At the RPBE//r²SCAN+rVV10 level, the etch step (*Si)2GeF2 → the surface without it + GeF2(g) (GeF2 leaving; once the site has reacted with 1 F2; Ge in place of the reacting Si atom) on Si(100)-(2×1) slab fully F-capped at the dimers, one F per dimer atom (surface area of 1.18 nm² per cell) (remark: not checked against measurements) shows a ΔE_rxn (to adsorbed products) of 1.26 eV.

According to RPBE//rev-vdW-DF2, the reaction RuO(dmpd)* → RuO* + dmpd* on Ru(10-15) (dmpd: 2,4-dimethylpentadienyl) (remark: this method puts whole depositions too far uphill) has a surface reaction energy ΔE, each adsorbate in its own cell of -0.85 eV.